Ir$_{2}$O$_{6}$Sr in P$\bar{3}$1m, +3.6% shear strain between [11-20] and [1-100] by r2SCAN -> mean density of states in a window of roughly ±0.2 eV centred on E$_{F}$ 0.509 states/eV per atom, DOS spin polarization near E$_{F}$ 51.40 %, maximum site-projected spin moment 0.488 Bohr magnetons
C$_{3}$OV$_{4}$ in Cmmm by r2SCAN -> mean density of states in a window of roughly ±0.2 eV centred on E$_{F}$ 0.457 states/eV per atom
Ti2CSn in R-3m by LDA -> mean density of states in a window of roughly ±0.2 eV centred on E$_{F}$ 0.610 states/eV per atom, average band velocity magnitude at E$_{F}$ 3.779 10⁵ m/s
AlCuPt in Imm2 by r2SCAN+rVV10 -> mean density of states in a window of roughly ±0.2 eV centred on E$_{F}$ 0.270 states/eV per atom, average band velocity magnitude at E$_{F}$ 9.779 10⁵ m/s, orientationally averaged unscreened plasma frequency 7.314 eV, ρ × λ (directional average) 9.401 10⁻¹⁶ Ω m²